At the r2SCAN level, the (101) surface of NbVO5 (space group P4/nmm) (ending in O over O and O) shows a tensile surface stress averaged over directions of 1.2 N/m.

According to r2SCAN, the (001) surface of SrSmCuS3 (space group Pnma) (ending in half a plane of Sr over S) (remark: 4f levels left out) has a tensile surface stress averaged over directions of -0.4 N/m.